A surface Ru atom (bonded to 9 Ru, and to C and Mo of the adsorbate; level with the adsorbate-free surface's top heavy atom) beside intact adsorbed Mo(C6H6)2 on bare Ru(0001) slab (coverage = 0.99/nm2) was studied in r2SCAN+rVV10 (remark: partly dissociated, with a bond stretched by over 18%; at best metastable, as a reacted form is lower), where its shortest Ru-Ru bond distance equals 2.60 angstrom, its longest Ru-Ru bond distance equals 2.76 angstrom, its ruthenium–carbon bond distance to the adsorbate equals 2.49 angstrom and its ruthenium–molybdenum bond distance to the adsorbate equals 3.12 angstrom.